At the r2SCAN+SOC level, the Ti_Hf defect in HfPd2Cu in Pmmn, orthorhombic (1 out of 8) (remark: doubtful: it includes the strain energy of another functional's geometry) shows an energy of substitution of 0.51 eV. According to r²SCAN, the Ir_Ru defect (site 2 of 3) in Sr6Ru3O14 in P3, trigonal (1 out of 6) (remark: not the ground state) has a lattice parameter a of 8.919 Å, a lattice constant c of 5.159 Å, an average bond length at the dopant site (4 nearest neighbors) of 1.860 Å and a relative change in volume per atom of 0.020 %.